Formula & Space group & Case & Theory & Remark & Result \\
\hline
ZrSiO4 & I4_1/amd, #141 & F(O)-Y(Zr), charge +1, spin 1/2, about C1 symmetry, nucleus: Zr with 8 O at 2.07 to 2.31 Å, 2.2 Å from the atom with the most spin & DD-PBE0 on HSE06 geometries & the isotropic part lacks core polarization & ⁹¹Zr anisotropic hyperfine coupling constant b (A∥ = a + 2b) 0.62 MHz \\
Ni2Si & Pnma & interstitial Pt & RPBE on r²SCAN geometries & not checked against measurements; it pushes an atom of Ni off its site & solution energy of Pt relative to bulk Pt 2.64 eV \\
(101) surface of α-cristobalite SiO2 with 4.9 Q³ silanols/nm² & - & band of the bend of NH bonded to C and Hf (mixed with the rock of CH3 bonded to N; the higher in wavenumber of 2 such; one mode per cell) at the reacting site after the step O-HfCl3* + MeNH2 → O-HfCl2(NHMe)* + HCl (earlier: HfCl4 binds at O-H and loses Cl as HCl), 1.6 nm² supercell & DFT-PBEsol & not checked against measurements; another conformer than in r2SCAN+rVV10; the product may have lower forms; rough, from few k-points & in-plane IR intensity per cell (x + y) 34 km/mol \\
Re & P6_3/mmc, #194 & N(i) center, most favorable position, N 6-fold coordinated by Re, with respect to N in gaseous N2 & RPBE on rescaled r²SCAN geometries & the same calculation in r2SCAN missed its lab check on heats of solution & solution energy without ZPE correction 0.69 eV; heat of solution with the ZPE correction calculated in r2SCAN 0.73 eV \\